First-principles data

CNbSiSn (P3m1)
functional: rVV10
density of states within about 0.4 eV of the Fermi level: 0.723 states/eV per atom